{"formula": "AgPtTi", "sg": "I4mm", "case": "lattice parameters set to TiNiAg values", "xc": "HSE", "calculated bandgap [eV]": 0.00}
{"formula": "Ge2HfO4", "sg": "P4_2/mbc", "xc": "HSE", "calculated bandgap [eV]": 2.84}
{"formula": "C2GeSnV2", "sg": "P3m1", "xc": "TPSS", "remark": "doubtful", "calculated bandgap [eV]": 0.00}
{"formula": "AsInS", "sg": "P2_1/m", "case": "uniaxially strained by +2.4% along [100]", "xc": "HSE", "calculated bandgap [eV]": 0.00}
{"formula": "double perovskite Cs2F6InK", "xc": "DD-RSH-CAM", "calculated bandgap [eV]": 11.52}
{"formula": "BiLiOSe", "sg": "P4/nmm", "case": "-2.25% (001) biaxial strain", "xc": "HSE", "calculated bandgap [eV]": 2.16}
{"formula": "BaN2Ti", "sg": "P4/nmm", "case": "lattice parameters set to BaHfN2 values", "xc": "RS-DDH", "calculated bandgap [eV]": 1.88}
{"formula": "tetragonal zircon bismuth orthovanadate", "sg": "I4_1/amd", "case": "uniaxially strained by +0.8% along [100]", "xc": "r²SCAN", "calculated bandgap [eV]": 2.90}
{"formula": "CaHf2Pt2", "sg": "I4/mmm", "xc": "HSEsol", "calculated bandgap [eV]": 0.00}
{"formula": "wurtzite ZnO", "sg": "P63mc", "case": "-1.2% biaxial strain in the (10-10) plane", "xc": "HSE", "calculated bandgap [eV]": 2.52, "experiment": "unstrained ZnO (wurtzite, P63mc): band gap 3.37 eV (bulk)"}
{"formula": "Ti3Al", "sg": "Pm-3m", "case": "on the lattice of Ti3In", "xc": "HISS", "calculated bandgap [eV]": 0.00, "experiment": "unstrained Ti3Al (P63/mmc): band gap 0 eV (metallic, no gap)"}
{"formula": "BrHILa", "sg": "R3m", "case": "P = 1.5 GPa", "xc": "r2SCAN0", "calculated bandgap [eV]": 5.36}
{"formula": "FrI2K", "sg": "R-3m", "case": "(0001) plane strained biaxially by +3%, remaining dimensions unchanged", "xc": "DD-r2SCANH", "calculated bandgap [eV]": 6.10}
{"formula": "Ga3PSb2", "sg": "Imm2", "xc": "HSE", "calculated bandgap [eV]": 0.94}
{"formula": "O4SiSn", "sg": "P-42_1m", "xc": "WC", "calculated bandgap [eV]": 2.15}
{"formula": "Cd4SSe2Te", "sg": "P-4m2", "xc": "HSE", "calculated bandgap [eV]": 1.34}
{"formula": "Ca2IrLa2Ru3Sn4", "sg": "Fmm2", "xc": "GGA-PBEsol", "calculated bandgap [eV]": 0.00}
{"formula": "B2FeNi2Pd", "sg": "Fmm2", "xc": "PBEsol+DMFT", "remark": "not the ground state", "calculated bandgap [eV]": 0.00}
{"formula": "AlIn2N2Sb", "sg": "P3m1", "xc": "r2SCAN+SOC", "calculated bandgap [eV]": 0.00}
{"formula": "GeSi3", "sg": "R3m", "xc": "GW (G0W0@HSE06)", "calculated bandgap [eV]": 1.28}
{"formula": "PCl3 (phosphorus(III) chloride)", "sg": "P6_3", "case": "P = 1 GPa", "xc": "N12-SX", "calculated bandgap [eV]": 5.02}
{"formula": "Cu2Si", "sg": "Fm-3m", "xc": "HISS", "calculated bandgap [eV]": 0.00}
{"formula": "TaNb2Sb3", "sg": "Imm2", "case": "at 1.5 GPa", "xc": "HSE", "calculated bandgap [eV]": 0.00}
{"formula": "Be2GeP4Sn", "sg": "I-4", "xc": "HSE", "calculated bandgap [eV]": 1.61}
{"formula": "BGaP2", "sg": "R3m", "case": "+2% (0001) biaxial strain", "xc": "GW (G0W0@r2SCAN)", "calculated bandgap [eV]": 1.53}
{"formula": "MgTe2Zn", "sg": "P-4m2", "case": "-2.25% (001) biaxial strain", "xc": "TASK", "calculated bandgap [eV]": 3.23}
{"formula": "MnO", "sg": "Cmc21", "case": "-3% biaxial strain in the (001) plane", "xc": "LDA+U", "calculated bandgap [eV]": 0.82, "experiment": "unstrained MnO (manganosite, Fm-3m): band gap 3.6 eV"}
{"formula": "HfIr", "sg": "Cmmm", "xc": "GGA-PBEsol", "calculated bandgap [eV]": 0.00}
{"formula": "SSe5Zr3", "sg": "P31m", "xc": "evGW0@PBEsol", "calculated bandgap [eV]": 1.31}
{"formula": "delafossite copper(I) aluminate", "sg": "R-3m", "case": "(10-10) plane strained biaxially by +1.5%, remaining dimensions unchanged", "xc": "mBJ", "calculated bandgap [eV]": 1.99}
{"formula": "Ti2V3C4", "sg": "C2/m", "xc": "HISS", "calculated bandgap [eV]": 0.00}
{"formula": "SiGe", "sg": "P-4m2", "case": "+2% uniaxial strain along [100]", "xc": "HSE", "calculated bandgap [eV]": 0.82, "experiment": "Si0.5Ge0.5 (alloy, amorphous): optical gap 1.43 eV (film, hydrogenated a-Si,Ge:H, about 50 at.% Ge, magnetron sputtered, Tauc plot)"}